Simulation summary

YZn3InO6 in R3m, constrained to the ScZn3InO6 lattice / DFT (r2SCAN) (remark: doubtful) / relative permittivity εr (electronic contribution, averaged over directions) 4.346 / directionally averaged long-wavelength refractive index 2.085
scheelite-type lutetium orthovanadate in I41/a, biaxially strained by +0.5% in the (110) plane / r2SCAN+D3(BJ)-ATM / relative permittivity εr (electronic contribution, averaged over directions) 4.826 / directionally averaged long-wavelength refractive index 2.197
MoN2 (molybdenum dinitride) in P6422 / DFT (r2SCAN) (remark: doubtful: two programs disagree under PBEsol) / relative permittivity εr (electronic contribution, averaged over directions) 13.41 / directionally averaged long-wavelength refractive index 3.662
Zn3ZrTi2N6 in P31m / DFT (PBEsol) / relative permittivity εr (electronic contribution, averaged over directions) 10.96 / directionally averaged long-wavelength refractive index 3.310
RbKNaTiOF5 in Imm2 / r2SCAN+D3(BJ) / relative permittivity εr (electronic contribution, averaged over directions) 2.285 / directionally averaged long-wavelength refractive index 1.512
Si2O3 in P21/c / DFT (r2SCAN) (remark: doubtful) / relative permittivity εr (electronic contribution, averaged over directions) 6.062 / directionally averaged long-wavelength refractive index 2.462; vs lab value: Si2O3 (phase not stated): refractive index 1.55 (film, at 550 nm, substrate at 303 K)
LaCoPoO6 in P312 / DFT (PBEsol) (remark: doubtful) / relative permittivity εr (electronic contribution, averaged over directions) 8.800 / directionally averaged long-wavelength refractive index 2.966
AuGaSe2 in P42/m / DFT (r2SCAN) / relative permittivity εr (electronic contribution, averaged over directions) 4.975 / directionally averaged long-wavelength refractive index 2.230 / double refraction (ne − no) 0.155
MgCdZn2TeSe3 in Cm, [010], [001] shear strain component = +0.75% / DFT (PBEsol) (remark: doubtful) / relative permittivity εr (electronic contribution, averaged over directions) 7.121 / directionally averaged long-wavelength refractive index 2.668
Na3WO3F3 in R3 / r2SCAN+D3(BJ) / relative permittivity εr (electronic contribution, averaged over directions) 2.417 / directionally averaged long-wavelength refractive index 1.554 / double refraction (ne − no) -0.082
Mg2GaPN4 in Pmn21 / DFT (r2SCAN) / relative permittivity εr (electronic contribution, averaged over directions) 4.359 / directionally averaged long-wavelength refractive index 2.088
Ag4HF3 in Pm-3m / DFT (PBEsol) (remark: doubtful) / relative permittivity εr (electronic contribution, averaged over directions) 9.422 / directionally averaged long-wavelength refractive index 3.070
LaSeCl in Pnma / DFT (PBEsol) (remark: doubtful) / relative permittivity εr (electronic contribution, averaged over directions) 7.273 / directionally averaged long-wavelength refractive index 2.697
MgZn3TeS2Se in Amm2 / DFT (PBEsol) (remark: doubtful) / relative permittivity εr (electronic contribution, averaged over directions) 6.726 / directionally averaged long-wavelength refractive index 2.593
CaBr2 (calcium bromide) in Fm-3m / DFT (r2SCAN) / relative permittivity εr (electronic contribution, averaged over directions) 3.342 / directionally averaged long-wavelength refractive index 1.828 / double refraction (ne − no) 0.000
In2AlGaS4 in Cm / DFT (PBEsol) / relative permittivity εr (electronic contribution, averaged over directions) 9.539 / directionally averaged long-wavelength refractive index 3.088
CsSiTe3 in P-1 / DFT (PBEsol) (remark: doubtful) / relative permittivity εr (electronic contribution, averaged over directions) 8.769 / directionally averaged long-wavelength refractive index 2.961
MgBe2ZnSe4 in P-42m / DFT (PBEsol) / relative permittivity εr (electronic contribution, averaged over directions) 6.111 / directionally averaged long-wavelength refractive index 2.472 / double refraction (ne − no) 0.022
Ga5AlN6 in Cmmm, +2% biaxial (001) strain at constant perpendicular cell length / DFT (PBEsol) (remark: doubtful) / relative permittivity εr (electronic contribution, averaged over directions) 8.066 / directionally averaged long-wavelength refractive index 2.840
Mg2Cd2Hg2Te3S3 in C2 / DFT (r2SCAN) (remark: doubtful) / relative permittivity εr (electronic contribution, averaged over directions) 6.913 / directionally averaged long-wavelength refractive index 2.629
corundum-type indium oxide in R-3c, biaxially strained by +0.75% in the (11-20) plane / DFT (PBEsol) (remark: doubtful) / relative permittivity εr (electronic contribution, averaged over directions) 5.193 / directionally averaged long-wavelength refractive index 2.279; vs lab value: unstrained In2O3 (Ia-3): electronic permittivity 4.08 (single crystal); unstrained In2O3 (cubic, Tl2O3 type, Ia-3): refractive index 2.08 (at 589.3 nm)
ZnCdSn3O8 in Cm, +1% uniaxial strain parallel to [010] / r2SCAN+D3(BJ)-ATM / relative permittivity εr (electronic contribution, averaged over directions) 3.969 / directionally averaged long-wavelength refractive index 1.992
B2CSe in I-42d / DFT (r2SCAN) (remark: doubtful) / relative permittivity εr (electronic contribution, averaged over directions) 8.245 / directionally averaged long-wavelength refractive index 2.871
Fr2S3 in Cmc21 / DFT (PBEsol) / relative permittivity εr (electronic contribution, averaged over directions) 4.256 / directionally averaged long-wavelength refractive index 2.063